First-principles data

| crystal | case | functional | minimum bond length from adsorbed-species oxygen to surface rhodium [Å] | adsorbate O–H bond length [Å] |
|---|---|---|---|---|
| OH on O/Rh(111) at an O precoverage of 6.0 atoms/nm² | 1.01 nm² of surface per periodic cell | rev-vdW-DF2 | 2.07 | 0.98 |